First-principles data

Formula  System  Functional  Remark  Shortest bond length Zr-N [Å]  Longest bond length Zr-N [Å]  Bond length Zr-O (to the surface) [Å]  Height above the adsorbate-free surface's top heavy atom [Å]
dried amorphous SiO2 substrate with exposed, strained silicon sites and 1.4 × 10¹⁴ free OH groups per cm²  Zr atom (bonded to 4 N, and to O of the surface) of intact adsorbed Zr(NEtMe)4, θ = 0.69 nm⁻²  r²SCAN+rVV10  one small patch, and a learned potential made the glass; the surface is metastable, as it has a lower form; at best metastable, as a reacted form is lower  2.02  2.41  2.36  1.7